Calculations on orthorhombic TaPtGe in Pnma with DFT-PBEsol yield a ΔHf of -0.5 eV per atom.